Computed values

aqueous reaction Si(NH2)(OH)2-N(SiH3)2 + H2F3⁻ (Si–N scission, SiN_x cluster model), with 3 extra explicit water molecules and 1 M etchant, via an associative route by LC-ωPBE-D3(BJ)/SMD//B3LYP-D4 (remark: this method missed its lab check) => Gibbs free energy of the third intermediate (adduct) relative to the separated reactants at 25 °C -29.4 kJ/mol, G(product complex) − G(separated reactants) at 25 °C -61.7 kJ/mol
aqueous reaction Si(NHSiH3)(NH2)2-NHSiH3 + HF + H3PO4 (Si–N cleavage, silicon nitride cluster model), explicit solvation by 3 extra waters, 1 molar etchant in preassociated form, associative channel by LC-ωPBE-D3(BJ)/SMD//B3LYP-D4 (remark: this method missed its lab check) => Gibbs free energy of the third intermediate (adduct) relative to the separated reactants at 25 °C -95.4 kJ/mol, fourth transition-state free energy with respect to infinitely separated reactants (silicon–nitrogen bond cleavage, 25 °C) -69.7 kJ/mol, G(product complex) − G(separated reactants) at 25 °C -111.5 kJ/mol
Si-N cleavage reaction in the SiN_x wet etch by aqueous NH3 (model cluster Si(NH2)3-NH2), with 3 extra explicit water molecules and 1 M etchant, via an associative route by DLPNO-CCSD(T)/CBS//B3LYP-D4 plus ωB97M-V/SMD solvation (remark: this method missed its lab check) => Gibbs free energy of the third intermediate (adduct) relative to the separated reactants at 25 °C 60.3 kJ/mol, G(product complex) − G(separated reactants) at 25 °C 9.2 kJ/mol
the aqueous cleavage of the Si-O bond of Si(OH)F2-OSi(OH)3 (a cluster model of SiO2) by water (helped by H3PO4), 3 further explicit waters, etchant at 1 mol/L, associative path by r²SCAN-D4/SMD//B3LYP-D4 (remark: this method missed its lab check) => Gibbs free energy of the third intermediate (adduct) relative to the separated reactants at 25 °C 29.4 kJ/mol